Simulation summary

crystal	space group	case	functional	remark	density-of-states mass of the holes in HSE06 [mₑ]
PbI2	Pnnm, orthorhombic	-	HSE06 with spin-orbit coupling where it matters, at 300 K	-	1.33
CuGa3P2S2	Pmc21	carriers: holes	HSE06 with spin-orbit coupling where it matters, at 300 K	-	1.14
HgCu2GeTeS3	Cm, monoclinic	-	HSE06 with spin-orbit coupling where it matters, at 300 K	-	0.77
AgCuMgSiTe3Se	Pc	-	HSE06 with spin-orbit coupling where it matters, at 300 K	-	0.50
Tl3AsO3	R3m, rhombohedral	-	HSE06 with spin-orbit coupling where it matters, at 300 K	-	4.66
AlSb	F-43m, cubic	-	HSE06 with spin-orbit coupling where it matters, at 300 K	-	0.61
AgCuMgSiTe4	I-4	carriers: holes	HSE06 with spin-orbit coupling where it matters, at 300 K	-	0.44
ordered Ga0.5Al0.5As	Pna21, orthorhombic	carriers: holes	HSE06 with spin-orbit coupling where it matters, at 300 K	-	0.44
BeZn3Se4	P-4m2, tetragonal	-	HSE06 with spin-orbit coupling where it matters, at 300 K	-	0.50
SnMgAg2S4	I-4, tetragonal	-	HSE06 with spin-orbit coupling where it matters, at 300 K	-	1.15
ordered In0.5Al0.5P	Pmn21, orthorhombic	-	HSE06 with spin-orbit coupling where it matters, at 300 K	-	1.17
AgSmS2	Pnma, orthorhombic	-	HSE06 with spin-orbit coupling where it matters, at 300 K	without spin-orbit coupling	0.89
ZnMg23Sb4As4N8	Amm2, orthorhombic	carriers: holes	HSE06 with spin-orbit coupling where it matters, at 300 K	-	0.51
NH4TlGe2Cl6	Pc, monoclinic	carriers: holes	HSE06 with spin-orbit coupling where it matters, at 300 K	-	0.60
BiAl2As	I-42d, tetragonal	-	HSE06 with spin-orbit coupling where it matters, at 300 K	-	0.38
MgBe3TeSe3	Pmn21	carriers: holes	HSE06 with spin-orbit coupling where it matters, at 300 K	-	0.58
ordered In0.5Al0.5S	C2/c, monoclinic	carriers: holes	HSE06 with spin-orbit coupling where it matters, at 300 K	-	1.21
ordered Mg0.5Zn0.5Te	I-42d, tetragonal	-	HSE06 with spin-orbit coupling where it matters, at 300 K	-	0.85
chalcopyrite CdSiAs2	I-42d, tetragonal	-	HSE06 with spin-orbit coupling where it matters, at 300 K	-	0.29
TmAuS2	R-3m	-	HSE06 with spin-orbit coupling where it matters, at 300 K	without spin-orbit coupling	0.89
Be4Zn2CdMgTe8	P1, triclinic	-	HSE06 with spin-orbit coupling where it matters, at 300 K	-	0.46
Be3CdTe4	I-42m, tetragonal	-	HSE06 with spin-orbit coupling where it matters, at 300 K	-	0.34
monoclinic InTlS2	-	carriers: holes	HSE06 with spin-orbit coupling where it matters, at 300 K	-	0.50
Sn3Ag4Ca2GeCl16	P1, triclinic	carriers: holes	HSE06 with spin-orbit coupling where it matters, at 300 K	-	0.90